rev-vdW-DF2 run on CHCHCHCH(CH)O adsorbed on Mo(111) finished: shortest C-Mo distance (adsorbate C, surface Mo) = 2.18 Å, shortest H-Mo distance (adsorbate H, surface Mo) = 2.10 Å, shortest O-Mo distance (adsorbate O, surface Mo) = 2.10 Å, maximum C-C bond length within the adsorbate = 1.54 Å, adsorbate C–H bond length = 1.17 Å, adsorbate C–O bond length = 1.46 Å